Calculated properties

| compound | case | theory | remark | result |
|---|---|---|---|---|
| interstitial H in the Si3N4/Si(111) interface region | depth 0.6 Å in amorphous Si3N4 measured from interface 1, 1 N bonds in the +1 charge state, 1 Si bonds in the -1 charge state, EF at VBM(Si), chemical potential from isolated H2 | r²SCAN | one site in one model; its depth differs with its charge; not checked against measurements | formation energy (charge +1) -1.46 eV |
| CH3C(CH2)N adsorbed on Al-terminated NiAl(100) | - | rev-vdW-DF2 | this method missed its lab check | formation energy (against CH4(g), NH3(g) and H2(g)) 1.10 eV |
| Hf(N(CH3)2)3Cp adsorbed on Si-terminated HfSi(210) (axes b < c < a) | - | optB88-vdW//rev-vdW-DF2 | the same calculation in rev-vdW-DF2 missed its lab check | formation energy (against Hf(N(CH3)2)3Cp(g)) -1.76 eV; formation energy (against Hf(s), CH4(g), NH3(g) and H2(g)) 7.00 eV |
| atomic hydrogen adsorbed on the Si-terminated (110) surface of Mo3Si with 17.7 preadsorbed molybdenum atoms per nm² | periodic surface cell of 1.35 square nanometres | rev-vdW-DF2 | this method missed its lab check on clean surfaces | formation energy (against H2(g)) -1.02 eV; change in adsorption energy from the clean surface (positive if weaker) -0.93 eV |
| interstitial oxygen in amorphous indium gallium zinc oxide (In:Ga:Zn = 5:1:3) | site hosting a peroxo group at defect charge 0, one O neighboring Zn at 2.03 Å and In at 2.18 and 2.65 Å, its partner In at 2.10 and 2.16 Å, Fermi level at the bottom of the conduction band, with respect to 1/2 O2 | r²SCAN | a learned potential made the glass; not checked against measurements, and a related check on crystals missed; a single hole may be bound too weakly; one site in one model | formation energy (charge -1) 0.36 eV |
| near-interface oxygen vacancy in a-HfO2/a-Al2O3 | z = 0.9 Å into a-Al2O3 (z = 0 at interface 1), bonding neighbors: 2 Al, 1 Hf, EF = 0 at the a-HfO2 VBM, O2 molecules as chemical potential reference | HISS | one site in one model; a lower structure may be missing; not checked against measurements | formation energy (charge +2) -1.58 eV |
| O_i defect in amorphous In-Zn oxide, cation ratio In:Zn = 1:3 | at a site where it rests at charge 0 as a peroxide ion, with O bonded to Zn at 2.01 Å, Zn at 2.09 Å, In at 2.21 Å, and O bonded to Zn at 1.97 Å, In at 2.15 Å, Fermi level at the conduction band minimum, against ½O2 | HISS | a learned potential made the glass; not checked against measurements, and a related check on crystals missed; a single hole may be bound too weakly; one site in one model | formation energy (charge -1) 0.44 eV |
| N_O near the a-Al2O3/a-InGaZnO4 interface | 0.4 Å into the amorphous Al2O3 from interface 2, at a site bonded to 2 Al + 2 In, Fermi level at the VBM of amorphous InGaZnO4, against N2 molecules and O2 molecules | HSE | one site in one model; includes a wider rearrangement of the stack; an unsure charge correction; not checked against measurements | formation energy (charge +5) -3.97 eV; formation energy (charge +4) -2.76 eV |
| CH2 adsorbed on Mo(110) precovered with 2.3 (Cp) per nm² | 1.75 nm² cell | RPBE//rev-vdW-DF2 | the same calculation in rev-vdW-DF2 missed its lab check on clean surfaces | formation energy (against CH4(g) and H2(g)) 0.90 eV |
| HCOO(ads) on Ru(10-15) at a preadsorbed p-cymene coverage of 0.6 nm⁻² | 1.69 nm² cell, cymene: p-cymene | r2SCAN+rVV10//rev-vdW-DF2 | the same calculation in rev-vdW-DF2 missed its lab check on clean surfaces; the search may have missed a lower arrangement of the layer | formation energy (against H2O(g), CH4(g) and H2(g)) 0.18 eV |
| near-interface oxygen vacancy in a-La2O3/a-SiO2 | layer: amorphous SiO2, distance from interface 2: 4.6 Å, bonded atoms: 2 Si, Fermi level: VBM of a-La2O3, reference: O2 molecules | r²SCAN | one site in one model; includes a wider rearrangement of the stack; not converged with the cell's size; not checked against measurements | formation energy (charge +1) 5.92 eV |
| Hf(HCl)Cp2(NH)Cl adsorbed on Hf/N-terminated HfN(100) | - | r2SCAN+rVV10//rev-vdW-DF2 | the same calculation in rev-vdW-DF2 missed its lab check; an adsorbate's ring lies on the surface, and has nearly left its metal | formation energy (against Hf(s), CH4(g), HCl(g), NH3(g) and H2(g)) 4.89 eV |